We ran PBEsol on the (010) surface of CoFe (Cmmm) (8.0 Å film) and found that its mean NN distance is 2.378 Å, its slab thickness between the outermost nuclei is 6.089 Å and its minimum distance between any two atoms is 2.340 Å. When the (11-20) surface of FePt (R-3m) (8.1 Å film) is calculated with PBEsol, the mean NN distance is 2.562 Å, the slab thickness between the outermost nuclei is 6.614 Å and the minimum distance between any two atoms is 2.479 Å. We ran PBE on a (110)-oriented Heusler MnAu₂Al surface (t_film = 6.8 Å) and found that its mean NN distance is 2.761 Å, its slab thickness between the outermost nuclei is 4.718 Å and its minimum distance between any two atoms is 2.744 Å. When an atomically thin sheet of Bi₂Sb₄Se₆Te₃ (#12) (layer number N = 1) is calculated with PBE+D3(BJ), the mean NN distance is 2.868 Å, the thickness between the outermost atoms is 7.291 Å, the a-axis length is 4.117 Å and the lattice constant b is 21.43 Å. We ran rev-vdW-DF2 on an atomically thin sheet of ordered FeS₀.₅Se₀.₅ (#99) (2-layer slab) (remark: doubtful) and found that its mean NN distance is 2.193 Å, its thickness between the outermost atoms is 7.860 Å and its mean spacing of neighbouring layers is 5.246 Å. When an atomically thin sheet of AlSe (aluminum monoselenide) (#12) (5-layer slab) is calculated with r²SCAN+D3(BJ), the mean NN distance is 2.448 Å, the thickness between the outermost atoms is 25.49 Å and the mean spacing of neighbouring layers is 5.583 Å. When a (110)-oriented Fe₃Sn surface (#225) (t_film = 8.4 Å) is calculated with PBEsol, the mean NN distance is 2.480 Å, the slab thickness between the outermost nuclei is 7.248 Å and the minimum distance between any two atoms is 2.382 Å. When a (001)-oriented scheelite-type zirconium germanate surface (t_film = 5.3 Å) is calculated with PBEsol, the mean NN distance is 1.832 Å, the slab thickness between the outermost nuclei is 4.364 Å and the minimum distance between any two atoms is 1.783 Å. When a (001) thin film of YAs (yttrium arsenide) (t ≈ 12 Å, outermost Y atoms replaced with La) is calculated with PBE, the mean NN distance is 2.910 Å, the thickness between the outermost atoms is 8.882 Å and the nearest-neighbour separation between a substitutional atom and the host film is 2.913 Å. When a (001)-oriented orthorhombic copper(II) sulfide surface (t_film = 5.5 Å) is calculated with PBE, the mean NN distance is 2.199 Å, the slab thickness between the outermost nuclei is 3.301 Å and the minimum distance between any two atoms is 2.199 Å. We ran PBE on the (001) surface of SnSiO4 (P-421m) (11.9 Å film) and found that its mean NN distance is 1.865 Å, its slab thickness between the outermost nuclei is 10.40 Å and its minimum distance between any two atoms is 1.778 Å. When a (010)-oriented ordered Hf₀.₅Zr₀.₅O₂ surface (#65) (t_film = 3.5 Å) is calculated with PBE, the mean NN distance is 2.058 Å, the slab thickness between the outermost nuclei is 2.553 Å and the minimum distance between any two atoms is 2.051 Å.